Computed values

Formula; Space group; System; Theory; Remark; Result
first transition state in the aqueous cleavage of the Si-O bond of Si(OH)-O at a corner of the cube Si8O12, whose other corners bear H (a cluster model of SiO2) by OH⁻; -; "3 further explicit waters, etchant at 1 mol/L, associative path; at this point: Si-O forms and H transfer"; ωB97M-V/SMD//B3LYP-D4; -; "bond order (Wiberg) of the Si–O linkage to the departing fragment 0.69; central Si atomic charge (IAO) 1.91 e; charge of the departing O atom in the intrinsic atomic orbital basis -1.00 e; WBI of the forming Si–O bond 0.19"
OH⁻-mediated Ge–Si bond scission in the SiGe model cluster GeH3-SiH3 in water; -; 3 additional explicit water molecules, 1 M etchant, direct pathway without adduct formation; LC-ωPBE-D3(BJ)/SMD//B3LYP-D4; "this method missed its lab check; the change with temperature is unreliable; ωB97M-V's barriers for Ge and SiGe are far above those from measured etch rates"; log10(k_Eyring/s⁻¹) per bond at 80 °C with 1 mol/L etchant -7.3
diamond-cubic Ge; Fd-3m; Zr on Ge's site, neutral, Zr relaxed off the site; PBEsol (partly with r2SCAN force constants) + T-matrix and Boltzmann transport; "the same calculation in r2SCAN missed its lab check; from a small supercell, whose images affect the defect strongly; the host's gap nearly or wholly closes in this functional"; "κL at 300 K with 1 × 10¹⁷ defects/cm³ 49.8 W/(m·K); κL at 300 K with 1 × 10¹⁸ defects/cm³ 48.8 W/(m·K); lattice thermal conductivity at 300 K for a defect concentration of 1 × 10¹⁹ cm⁻³ 42.1 W/(m·K); phonon thermal conductivity at 300 K and a defect density of 1 × 10²⁰ cm⁻³ 24.5 W/(m·K); lattice thermal conductivity κL (300 K, 1e21 defects/cm³) 8.98 W/(m·K)"
pristine Mo(110); -; N atom (bonded to 3 Si, and to Mo of the surface) of intact adsorbed trisilylamine, surface coverage 0.89 nm⁻²; RPBE ΔSCF on r2SCAN+rVV10 geometries; "its lab check passed, but had no case like this; partly dissociated, with a bond stretched by over 18%; at best metastable, as a reacted form is lower"; BE(N 1s) relative to the Fermi edge with single-line experimental calibration 397.40 eV
YRh2Ge2; I4/mmm; at the r2SCAN equilibrium geometry; r²SCAN; -; average Fermi velocity 5.66 ×10⁵ m/s
Al3Sc; Pm-3m; Si on Al's site; r2SCAN + defect scattering theory; not checked against measurements; specific residual resistivity (dilute limit) 1.45 μΩ cm per at.%
polar orthorhombic (Pca21) Hf0.25Zr0.75O2 with Gd on 12.5% of the cation sites and compensating vacancies on 3.12% of the O sites; -; cell and ions relaxed to zero stress, single Zr21Hf7Gd4O62 SQS cell, single-domain state, 1 along the long axis, 3 along P measured from the fluorite phase; r²SCAN; "not checked against measurements; the polar phase is strongly distorted; a more distorted form of the stress-free polar phase is lower; linear only in small strains"; "elastic stiffness coefficient c44 (Voigt notation) 49 GPa; elastic stiffness coefficient c55 (Voigt notation) 44 GPa; elastic stiffness coefficient c66 (Voigt notation) 60 GPa"
formation of SiH2(OH)2 and SiH3(OH) from H2O and SiH2(OH)(SiH2OH) in aqueous solution; -; undissociated solutes at 1 mol L⁻¹ in pure water, no explicit solvent molecules; r2SCAN-D4/SMD//B3LYP-D4; checked against only a few measurements; reaction Gibbs energy ΔrG at 25 °C -121.7 kJ mol⁻¹
wurtzite ZnO; -; (0001) film at +1% biaxial strain; r²SCAN; not checked against measurements; piezoelectrically stiffened longitudinal sound velocity along the c axis 6.28 km/s
(La, Al) co-substituted perovskite SrTiO3 (1 La on Sr sites and 1 Al on Ti sites per 4 formula units); -; most stable configuration found, (001)-oriented film pseudomorphic on LaNiO3, P2 symmetry; PBEsol; "not checked against measurements; for one orientation of the dopants"; "min. optical phonon freq. at Γ (20 atoms/cell, no NAC) 65 cm⁻¹; ω_max(Γ) (optical modes, 20-atom cell, no LO-TO splitting) 820 cm⁻¹"
clean NiAl(110) surface; -; Cl atom (bonded to Ga) of intact adsorbed GaCl3, surface coverage 1.08 nm⁻²; r2SCAN on r2SCAN+rVV10 geometries; at best metastable, as a reacted form is lower; "Cl Bader charge (ground state) -0.57 e; Q_Bader of Cl (final state, incl. core-hole charge) 0.06 e; Bader electrons gained by the adsorbate upon core-hole creation (overestimates the charge transfer) 0.61"
amorphous Si3N4 with 4.3 NH2 and 4.3 NH per nm²; -; "reaction C6H5S* + H2O → PhSH + OH* at a full inhibitor layer of benzenethiol (bound by PhSH + NH2* → C6H5S* + NH3; 3.4 per nm²), 1.16 nm² cell, gas at 10 Pa"; transition-state theory on r2SCAN+rVV10; "this method missed its lab check on layers' densities and losses; its edge-sharing tetrahedra may be unusually reactive; one patch of a glass that a learned potential made; the slab has a lower form"; "log10 of the first-order rate constant for desorption of the gaseous product in s⁻¹ at 250 °C 12.1; log10 of the reactive sticking probability at 250 °C -12.0"
tetragonal (P42/nmc) HfO2 with Mn on 3.12% of the cation sites and compensating vacancies on 1.56% of the O sites; -; stress-free, one quasi-random Hf31MnO63 cell; HSE06 on r2SCAN+rVV10 geometries; the same calculation in r2SCAN+rVV10 missed its lab check; relative energy (polar Pca2_1 phase = 0) 57.7 meV per formula unit
the gas-phase reaction TiCl4(AsH3) → TiCl4 + AsH3; -; -; PBE0-D3(BJ); -; "Ti-As internuclear distance to the outgoing ligand in the undissociated reactant 2.856 Å; total Wiberg-Mayer bond index to the leaving ligand 0.31; relaxed stretching force constant of the bond being broken 25 N/m; total Bader charge of the departing ligand in the reactant complex 0.12 e; unrelaxed electronic dissociation energy 50 kJ mol⁻¹"
TiN(111)/amorphous HfO2/TiN(111) structure with its oxygen content raised by 5.2 atoms per nm²; -; -; LAK; one small model of the interface; Bader electrons gained by the electrode per unit interface area -10.39 per nm²
Mg on In's site with added H near the interface of amorphous Al2O3 on bixbyite In2O3(001); -; 3.8 Å into the bixbyite In2O3 from interface 1; HSE06; "one site in one model; not checked against measurements"; passivation energy (negative if exothermic) referenced to molecular H2, for EF at mid-gap in bixbyite In2O3 -2.11 eV
non-crystalline InGaZnO4; -; "O atom (neighbours In at 2.09 Å (which has 5 O), In at 2.10 Å (5 O), In at 2.14 Å (5 O); 2.63 Å from the defect) at an O vacancy (charge +2; the missing O was bonded to 2 In and 2 Zn; nearest metals Zn at 2.2 Å, In at 2.4 Å, In at 2.4 Å, Ga at 3.0 Å and Zn at 3.5 Å), broadening of 1 eV, energy axis shifted so the ZnO peak matches experiment"; r2SCAN with a full core hole; "such values missed their lab check; a learned potential made the glass; includes a lasting rearrangement of the glass"; "photon energy at which the O K-edge absorption cross section first reaches 0.25 Mb 531.01 eV; center of mass of the O K-edge XAS spectrum between 528 and 548 eV 538.34 eV; oxygen K-edge absorption peak energy (1st of 4 peaks) 532.2 eV; energy of the 2nd of 4 peaks in the O K-edge XANES 536.4 eV; energy of the 3rd of 4 peaks in the O K-edge XAS spectrum 538.5 eV; O K-edge XANES peak energy (peak 4 of 4) 546.9 eV"
bond scission in CNH* to give NH* and a carbon adatom on Rh(111) with a pre-existing carbon adlayer of 4.0 atoms per nm²; -; 1.01 nm² surface supercell; rev-vdW-DF2; "the barrier may be too high, as the path starts above the reactants' lowest state; the layer rearranges into a higher form than its reference, and a lower one may exist"; "transition-state C–N bond length for the bond being broken 1.83 Å; magnitude of the imaginary frequency at the transition state in the rigid-slab approximation 379 cm⁻¹; net Bader charge of the adsorbate at the transition state -0.66 e; E_ZPE(TS) − E_ZPE(IS) -0.02 eV"
the reaction NO* → N* + O* on Si-terminated NbSi2(10-12); -; -; harmonic transition-state theory on rev-vdW-DF2; "this method missed its lab check on barriers; the surface itself rearranges"; "log10 kf(200 °C) in s⁻¹ 9.4; log10 kf(300 °C) in s⁻¹ 10.1; log10 kf(400 °C) in s⁻¹ 10.6; log10 of the reverse rate constant in s⁻¹ at 300 °C, per site at unit coverages -18.0"
monoclinic HfO2; P21/c; F interstitial, q = -1; r²SCAN; such values missed their lab check; "initial-state O 1s core-level binding-energy shift relative to the perfect crystal (single atom 2.3 Å from the defect center, lower value of the 2 inequivalent sites at that distance) -0.59 eV; O 1s BE shift vs. defect-free bulk in the initial-state approximation (single atom 2.3 Å from the defect centre, higher-valued of 2 environments at this distance) -0.44 eV; O 1s core-electron binding energy shift ΔCEBE referenced to defect-free bulk (initial-state model, mean of 2 atoms at a distance of 2.4 Å from the defect centre) -0.34 eV; O 1s EB(defective) − EB(pristine) in the initial-state picture for an atom 2.5 Å from the defect centre -0.37 eV; O 1s EB(defective) − EB(pristine) in the initial-state picture for an atom 2.6 Å from the defect centre -0.15 eV; O 1s EB(defective) − EB(pristine) in the initial-state picture for an atom 2.8 Å from the defect centre -0.22 eV"
rutile GeO2; P42/mnm; N-for-O substitution neighboring an O monovacancy, charge +1, atom: Ge with 4 O at 1.78 to 1.92 Å and 1 N at 1.79 Å, 1.8 Å from the defect; r2SCAN ΔSCF; such values missed their lab check; "ΔEB(Ge 2p) relative to the perfect crystal 0.19 eV; initial-state contribution to the Ge 2p core-level shift relative to the perfect crystal 0.36 eV; final-state term of the Ge 2p CLS (referenced to the defect-free bulk) -0.17 eV"
hydroxylated m-ZrO2(-111) with 4.5 bridging OH/nm²; -; reaction OH* + BuPO3H2 → O2P(OH)Bu* + H2O (BuPO3H2 = butylphosphonic acid), 1.33 nm² surface unit cell, gas-phase pressure of 10 Pa; transition-state theory on ωB97M-V//r2SCAN+rVV10; "r2SCAN+rVV10 missed its lab check on sticking probabilities; an upper limit; no saddle was found; with estimated vibrations"; log10 of the reactive sticking probability at 250 °C 0.0
gaseous Si(iBu)Cl2; -; name: dichloro(isobutyl)silicon; CCSD(T)//ωB97X-D3(BJ); -; adiabatic electron affinity (AEA) 2.25 eV
amorphous In-Ga-Zn-O (In:Ga:Zn = 3:1:1); -; O atom (bonded to 3 In and 1 Ga at 1.81 to 2.29 Å), sample 2, generated by quenching, no defect introduced; r2SCAN with semicore states; "such values missed their lab check; a learned potential made the glass"; ¹⁷O quadrupolar coupling constant C_Q -3.19 MHz
hcp-Ru(10-11) slab with one C atom adsorbed per supercell; -; termination with the outermost layer 0.34 Å above the one beneath it, 105 Å² surface supercell; r²SCAN; not checked against measurements; "k∥-conserving fraction of electron reflection 0.75; interband share of electron reflection 0.56"
N on O's site in amorphous In-Ga-Zn oxide (In:Ga:Zn = 2:3:1); -; at an O site originally bonded to Ga at 1.88 Å, Ga at 2.02 Å, Zn at 2.12 Å, In at 2.22 Å; r²SCAN; "a learned potential made the glass; not checked against measurements, and a related check on crystals missed; a single hole may be bound too weakly; one site in one model"; effective correlation energy U 0.16 eV
COOH* dissociation to CO* and OH* on the silicon-terminated (021) surface of C49-phase TiSi2 (a < c < b setting); -; -; rev-vdW-DF2; -; "transition-state C–O bond length for the bond being broken 2.18 Å; magnitude of the imaginary frequency at the transition state in the rigid-slab approximation 76 cm⁻¹; net Bader charge of the adsorbate at the transition state -0.97 e; E_ZPE(TS) − E_ZPE(IS) -0.11 eV"
the gas-phase reaction AlH3(thf) → AlH3 + THF; -; thf: tetrahydrofuran; a collision-limit estimate on r2SCAN-D4//PBE0-D3(BJ); not checked against measurements; "log10 of the upper limit to the high-pressure-limit rate constant (s⁻¹) at 200 °C 5.5; log10 of the upper limit to the high-pressure-limit rate constant (s⁻¹) at 300 °C 7.6; log10 of the upper limit to the high-pressure-limit rate constant (s⁻¹) at 400 °C 9.0"
amorphous In-Ga-Zn-O (In:Ga:Zn = 4:2:3); -; "Ga atom (bonded to 4 O; 3.95 Å from the defect) at an O vacancy (charge +2; the missing O was bonded to 2 In and 2 Zn; nearest metals Zn at 2.3 Å, In at 2.5 Å, Zn at 2.6 Å, In at 3.1 Å and In at 3.3 Å)"; r²SCAN; "such values missed their lab check; a learned potential made the glass"; "⁷¹Ga NMR quadrupolar coupling parameter C_Q 18.6 MHz; electric-field-gradient (EFG) asymmetry η 0.59"
amorphous oxide of In and Ga in the atomic ratio 1:1; -; "Ga atom (bonded to 4 O; 3.32 Å from the defect) at an O vacancy holding two H (charge 0; as two H on metals; the missing O was bonded to 1 In and 2 Ga; nearest metals Ga at 1.9 Å, Ga at 2.0 Å, In at 2.2 Å, In at 3.5 Å and Ga at 3.7 Å)"; r²SCAN; "such values missed their lab check; a learned potential made the glass"; "⁷¹Ga NMR quadrupolar coupling parameter C_Q 24.3 MHz; electric-field-gradient (EFG) asymmetry η 0.62"
interstitial O near the interface of amorphous Al2O3 on amorphous InGaZnO4; -; 0.8 Å into the amorphous InGaZnO4 from interface 1, bonded to 1 O at charge +2, bonded to 1 Al + 1 Ga + 1 Zn at charge -2; HISS; "one site in one model; shallow levels aren't counted; includes a wider rearrangement of the stack; the defect moves or rebonds away from this site"; "thermodynamically stable charge state with EF at the valence band maximum of amorphous InGaZnO4 2 e; stable charge q with the Fermi energy at the amorphous InGaZnO4 conduction-band edge -2 e"
dissociation of an isolated ClO3 molecule into ClO2 and O⁻ upon capture of a free electron; -; -; ωB97M-V//ωB97X-D3(BJ); not checked against measurements; thermochemical threshold Eth(0 K) 0.04 eV